Calculated properties

Mn2BiSbSe4I2 (Cm, No. 8) | DFT (LDA) (remark: doubtful) | hole mass (harmonic mean over directions) 1.266 m_e
Pt4SeS7 (P3m1) | r2SCAN+D3(BJ) | hole mass (harmonic mean over directions) 0.962 m_e
Ba2SnPbZr4O12 (Amm2, No. 38) | DFT-PBEsol (remark: doubtful) | hole mass (harmonic mean over directions) 1.140 m_e
Rb4AlGa3O8 (P-4m2) | DFT-PBEsol (remark: doubtful) | hole mass (harmonic mean over directions) 2.485 m_e
Mg6Se2STe3 (P-62m, No. 189) | DFT (LDA) (remark: doubtful) | hole mass (harmonic mean over directions) 0.306 m_e
InGa4P5 (R3m) | DFT-PBEsol | hole mass (harmonic mean over directions) 0.250 m_e | shear modulus (Hill average) 47.18 GPa | Young's modulus (Hill average) 118.3 GPa | elastic constant C11 150.0 GPa | elastic constant C12 47.96 GPa
Ga4SeS3 (Cm) | PBEsol+D3(BJ) | hole mass (harmonic mean over directions) 0.372 m_e
1T-HfS2, isolated sheet, N = 2 layers | GLLB-SC | hole mass (harmonic mean over directions) 0.309 m_e
ordered In0.5Ga0.5AlSe3 (R3, No. 146) | DFT-r2SCAN | hole mass (harmonic mean over directions) 0.510 m_e
ordered Sb2Se1.5Te1.5 (C2/m, No. 12), isolated sheet, layer number N = 1 | SCAN (remark: doubtful) | hole mass (harmonic mean over directions) 0.843 m_e
ordered Sc0.6Al0.4N (Immm, No. 71) | DFT-PBEsol | hole mass (harmonic mean over directions) 0.389 m_e
In5Al2GaTe8 (C2) | DFT-r2SCAN | hole mass (harmonic mean over directions) 0.289 m_e
Cd2Ag2AsPO8 (Amm2) | DFT-PBEsol | hole mass (harmonic mean over directions) 1.944 m_e | highest zone-centre vibration of the computed cell 990.1 cm⁻¹ | energy of mixing from CdAgPO4 and CdAgAsO4 in the Cmcm structure 4.955 meV/atom
B2CSe (R3m, No. 160) | DFT-PBE | hole mass (harmonic mean over directions) 0.360 m_e
Si2As3PO14 (P1, No. 1) | DFT-PBE | hole mass (harmonic mean over directions) 2.398 m_e
Cu3AlIn2O6 (C2/m) | DFT-PBE (remark: doubtful) | hole mass (harmonic mean over directions) 4.891 m_e
Al5InP6 (P31m, No. 157) | DFT-PBE | hole mass (harmonic mean over directions) 0.395 m_e | energy of mixing from InP and AlP in the P63mc structure 3.522 meV/atom
HfGeO4 (Cmmm, No. 65) | SCAN | hole mass (harmonic mean over directions) 1.724 m_e
ScInAl4N6 (Cm) | DFT (LDA) (remark: doubtful) | hole mass (harmonic mean over directions) 1.394 m_e
Cs3K9In2As6 (Pm) | r2SCAN+D3(BJ)-ATM | hole mass (harmonic mean over directions) 2.184 m_e
YGaAlN3 (Cm, No. 8) | DFT-PBEsol (remark: doubtful) | hole mass (harmonic mean over directions) 2.957 m_e
ordered W0.5Mo0.5Se0.5Te1.5 (Pm, No. 6) | r2SCAN+rVV10 (remark: doubtful) | hole mass (harmonic mean over directions) 1.345 m_e
MgCdZnTe3 (P63mc, No. 186) | DFT (LDA) | hole mass (harmonic mean over directions) 0.236 m_e
Ca8BiSb3O2 (Amm2, No. 38) | DFT (LDA) | hole mass (harmonic mean over directions) 0.232 m_e | energy of mixing from Ca4Sb2O and Ca4Bi2O in the I4/mmm structure 0.618 meV/atom
NaBiZrTiO6 (Cm, No. 8) | DFT-PBE (remark: doubtful) | hole mass (harmonic mean over directions) 1.766 m_e
Sc4Sb3AsSe8Te4 (R3m, No. 160) | GLLB-SC | hole mass (harmonic mean over directions) 0.290 m_e
Ba2GaVO6 (Fm-3m) | DFT-PBEsol (remark: doubtful) | hole mass (harmonic mean over directions) 1.252 m_e
ordered YSc1.5In0.5AlN4 (Pm, No. 6) | DFT-PBEsol | hole mass (harmonic mean over directions) 0.490 m_e | energy of mixing from YSc2AlN4 and YIn2AlN4 in the R3m structure 14.87 meV/atom
Tl2Ga2SeS3 (Pma2) | DFT-r2SCAN | hole mass (harmonic mean over directions) 0.582 m_e
Sb2SSeTe (P21/m, No. 11), isolated sheet, layer number N = 1 | PBE+D3 | hole mass (harmonic mean over directions) 0.368 m_e
CsPbIBr2 (P4/mmm) | DFT-r2SCAN | hole mass (harmonic mean over directions) 0.170 m_e
ZrPtS2Se2 (Pm, No. 6) | r2SCAN+D3(BJ) | hole mass (harmonic mean over directions) 0.762 m_e